Calculated properties

compound	symmetry	system	functional	N(E) within ~0.4 eV of EF [states/eV per atom]
intermetallic Ru2NiCuAl2	#99	20 GPa	r2SCAN	0.747
Hf4SnSe8Te2	#156	-	r2SCAN+rVV10	0.122
Ni2In-type Mn2Sn	P63/mmc	no spin	WC	2.211
intermetallic TaAg6Al5	#65	using the TaRu6Al5 cell parameters	PBEsol	0.397